[MACE-MPA-0 (machine-learned potential)] ZrVN2 (space group P4/mmm) (remark: not the ground state): average volume per atom = 11 Å^3/atom